{"compound": "WMoS3Se", "space_group": "Cm", "system": "sheet, 2 layers", "method": "DFT-LDA", "calculated minimum vertical band gap [eV]": 1.292}
{"compound": "Tl2ClBr", "space_group": "R-3m", "system": "(11-20) surface, 9.1 Å film", "method": "DFT (r2SCAN)", "remark": "doubtful: it includes the strain energy of another functional's geometry", "E_surf [J/m²]": 0.14}
{"compound": "zinc-blende AlP", "space_group": "F-43m", "experiment": "formation enthalpy -164.4 kJ/mol, or -0.8519 eV/atom (cubic, 298 K)", "method": "DFT (PBEsol)", "formation energy from the elements [eV atom⁻¹]": -0.58}
{"compound": "In3PSb2", "space_group": "Imm2", "system": "(010) surface, 20.1 Å thick film", "method": "HSE06+D3(BJ)", "calculated band-gap energy [eV]": 0.87}
{"compound": "VSe", "space_group": "P63/mmc", "system": "(11-20) surface, 7.3 Å film", "method": "WC", "remark": "not the ground state", "magnetic moment [μ_B/atom]": 1.04}
{"compound": "In3PAsSb", "space_group": "P3m1", "system": "(11-20) surface, 6.6 Å thick film", "method": "PBE+D3", "remark": "doubtful: it includes the strain energy of another functional's geometry", "E_surf [J/m²]": 0.62}
{"compound": "HfSe2", "space_group": "C2/m", "method": "PBE+D3(BJ)", "mean atomic volume [Å3/atom]": 24.2}
{"compound": "TiAu4", "space_group": "I4/m", "system": "(001) surface, 4.0 Å thick film", "method": "DFT (PBE)", "WF [eV]": 4.73}